Computed values

At the transition-state theory with Eckart tunneling on ωB97M-V//ωB97X-D3(BJ) level, the protolytic ligand substitution of MoBr$_{4}$(g) with HN(CH$_{3}$)$_{2}$(g) that produces Mo(N(CH$_{3}$)$_{2}$)Br$_{3}$(g) and releases HBr(g) (remark: this method missed its lab check on rates) shows a log10(k$_{∞}$/k$_{coll}$) at 100 °C of -8.8, a log10(k$_{∞}$/k$_{coll}$) at 200 °C of -7.9, a log10(k$_{∞}$/k$_{coll}$) at 300 °C of -7.3 and a log10(k$_{∞}$/k$_{coll}$) at 400 °C of -6.9.

According to transition-state theory with Eckart tunneling on ωB97M-V//ωB97X-D3(BJ), the homogeneous gas-phase protolytic reaction between ZrCl$_{2}$F$_{2}$ and HF producing ZrClF$_{3}$ and HCl (remark: this method missed its lab check on rates; overstated, as the saddle lies below the reactants) has a log10(k$_{∞}$/k$_{coll}$) at 100 °C of -2.9, a log10(k$_{∞}$/k$_{coll}$) at 200 °C of -3.1, a log10(k$_{∞}$/k$_{coll}$) at 300 °C of -3.3 and a log10(k$_{∞}$/k$_{coll}$) at 400 °C of -3.3.

At the transition-state theory with Eckart tunneling on ωB97M-V//ωB97X-D3(BJ) level, the gas-phase protolysis Rh(C2H4)2(acac) + HBr → Rh(C2H4)2Br + Hacac (Hacac: acetylacetone (enol), acac: acetylacetonate) (remark: this method missed its lab check on rates) shows a log10(k$_{∞}$/k$_{coll}$) at 100 °C of -5.9, a log10(k$_{∞}$/k$_{coll}$) at 200 °C of -5.5, a log10(k$_{∞}$/k$_{coll}$) at 300 °C of -5.2 and a log10(k$_{∞}$/k$_{coll}$) at 400 °C of -5.0.

According to transition-state theory with Eckart tunneling on ωB97M-V//ωB97X-D3(BJ), the gas-phase ligand exchange InHCl2 + SiH4 → InH2Cl + SiH3Cl (remark: not checked against measurements) has a log10(k$_{∞}$/k$_{coll}$) at 100 °C of -15.2, a log10(k$_{∞}$/k$_{coll}$) at 200 °C of -12.8, a log10(k$_{∞}$/k$_{coll}$) at 300 °C of -11.2 and a log10(k$_{∞}$/k$_{coll}$) at 400 °C of -10.1.

At the transition-state theory with Eckart tunneling on ωB97M-V//ωB97X-D3(BJ) level, the gas-phase oxidative addition IrCp + NH3 → IrH(NH2)Cp (remark: this method missed its lab check on rates; in ωB97M-V at 300 °C it's limited by collisions, so only an upper bound; needs a change of spin, so may be far slower; overstated, as the saddle lies below the reactants; may be far slower at low pressure; strong spin-orbit coupling is left out) shows a base-10 logarithm of the probability of reaction per collision on the triplet surface at 100 °C in the high-pressure limit of 0.0, a base-10 logarithm of the probability of reaction per collision on the triplet surface at 200 °C in the high-pressure limit of 0.0, a base-10 logarithm of the probability of reaction per collision on the triplet surface at 300 °C in the high-pressure limit of 0.0 and a base-10 logarithm of the probability of reaction per collision on the triplet surface at 400 °C in the high-pressure limit of -0.1.

At the transition-state theory with Eckart tunneling on ωB97M-V//ωB97X-D3(BJ) level, the homogeneous gas-phase protolytic reaction between SiH$_{2}$I$_{2}$ and CH$_{3}$SH producing SiHI$_{2}$SCH$_{3}$ and H$_{2}$ (remark: this method missed its lab check on rates) shows a log10(k$_{∞}$/k$_{coll}$) at 100 °C of -28.7, a log10(k$_{∞}$/k$_{coll}$) at 200 °C of -23.9, a log10(k$_{∞}$/k$_{coll}$) at 300 °C of -20.7 and a log10(k$_{∞}$/k$_{coll}$) at 400 °C of -18.4.

At the transition-state theory with Eckart tunneling on ωB97M-V//ωB97X-D3(BJ) level, the gas-phase protolysis Cu(P(CH3)3)Cp + N2H4 → Cu(P(CH3)3)(NH2NH) + CpH (remark: this method missed its lab check on rates) shows a log10(k$_{∞}$/k$_{coll}$) at 100 °C of -19.3, a log10(k$_{∞}$/k$_{coll}$) at 200 °C of -16.4, a log10(k$_{∞}$/k$_{coll}$) at 300 °C of -14.5 and a log10(k$_{∞}$/k$_{coll}$) at 400 °C of -13.1.

At the transition-state theory with Eckart tunneling on ωB97M-V//ωB97X-D3(BJ) level, the gas-phase reaction MoO2(acac)2 + cyclo[NHSiH2NHSiH2] → MoO(cyclo[NSiH2NHSiH2])(acac)2(OH) (second reactant: a molecular model of a silazane ring of two Si; surface modeled: silicon nitride; acac: acetylacetonate) (remark: not checked against measurements; a structure keeps a stray imaginary mode) shows a log10(k$_{∞}$/k$_{coll}$) at 100 °C of -23.8, a log10(k$_{∞}$/k$_{coll}$) at 200 °C of -20.4, a log10(k$_{∞}$/k$_{coll}$) at 300 °C of -18.1 and a log10(k$_{∞}$/k$_{coll}$) at 400 °C of -16.5.

According to transition-state theory with Eckart tunneling on ωB97M-V//ωB97X-D3(BJ) (ωB97X-V for some structures), the vapor-phase conversion of MoF$_{6}$ and Ga(CH$_{3}$)$_{3}$ into Mo(CH$_{3}$)F$_{5}$ and Ga(CH$_{3}$)$_{2}$F by exchange of ligands (remark: not checked against measurements) has a log10(k$_{∞}$/k$_{coll}$) at 100 °C of -10.7, a log10(k$_{∞}$/k$_{coll}$) at 200 °C of -9.6, a log10(k$_{∞}$/k$_{coll}$) at 300 °C of -8.9 and a log10(k$_{∞}$/k$_{coll}$) at 400 °C of -8.3.

According to transition-state theory with Eckart tunneling on ωB97M-V//ωB97X-D3(BJ), the gas-phase reaction Hf(CH3)2Cp2 + HOSiH2OSiH2OH → Hf(OSiH2OSiH2OH)(CH3)2Cp + CpH (path: direct proton transfer from the second OH; second reactant: a molecular model of a pair of neighbouring silanols; surface modeled: silica) (remark: not checked against measurements; part of the path wasn't followed, so the barrier may be higher) has a log10(k$_{∞}$/k$_{coll}$) at 100 °C of -14.5, a log10(k$_{∞}$/k$_{coll}$) at 200 °C of -13.2, a log10(k$_{∞}$/k$_{coll}$) at 300 °C of -12.3 and a log10(k$_{∞}$/k$_{coll}$) at 400 °C of -11.6.

According to transition-state theory with Eckart tunneling on ωB97M-V//ωB97X-D3(BJ), the gas-phase protolysis Sc(acac)3 + HCl → Sc(acac)2Cl + Hacac (Hacac: acetylacetone (enol), acac: acetylacetonate) (remark: this method missed its lab check on rates) has a log10(k$_{∞}$/k$_{coll}$) at 100 °C of -5.8, a log10(k$_{∞}$/k$_{coll}$) at 200 °C of -5.6, a log10(k$_{∞}$/k$_{coll}$) at 300 °C of -5.5 and a log10(k$_{∞}$/k$_{coll}$) at 400 °C of -5.4.

At the transition-state theory with Eckart tunneling on ωB97M-V//ωB97X-D3(BJ) level, the gas-phase reaction HfCp2Cl2 + cyclo[OSiH2OSiH2] → Hf(OSiH2OSiH2(cyclo[CHCHCHCHCH]))CpCl2 (second reactant: a molecular model of a siloxane ring of two Si; surface modeled: silica) (remark: not checked against measurements) shows a log10(k$_{∞}$/k$_{coll}$) at 100 °C of -14.5, a log10(k$_{∞}$/k$_{coll}$) at 200 °C of -12.7, a log10(k$_{∞}$/k$_{coll}$) at 300 °C of -11.5 and a log10(k$_{∞}$/k$_{coll}$) at 400 °C of -10.6.